Calculated properties

Within RPBE, a single Cu atom adsorbed on the Ir(111) surface at a biaxial tensile strain of 3% (remark: the same calculation in r2SCAN+rVV10 missed its lab check on metal adatoms) is found to have an adsorption energy from the free atom (negative if bound) of -2.863 eV.
Within RPBE//rev-vdW-DF2, the reaction Ni(CH3N(CH3)CH2C(CH3)O)(dmap)* → Ni(dmap)* + CH3N(CH3)CH2C(CH3)O* on Si-terminated NiSi2(111) (dmap: 1-dimethylamino-2-propoxide) is found to have an activation barrier from the adsorbed reactant of 0.40 eV.